PBEsol on HSE06 geometries predicts that the Se_Si defect in Si (silicon) (charge +1, spin 1/2, about Td symmetry, nucleus: Si with 4 Si at 2.36 Å, 4.5 Å from the atom with the most spin, mean of 6 alike) (remark: the isotropic part lacks core polarization) has a Fermi-contact hyperfine coupling a for silicon-29 of -6.70 MHz and an anisotropic part b of the silicon-29 hyperfine interaction (where A∥ = a + 2b) of 0.06 MHz.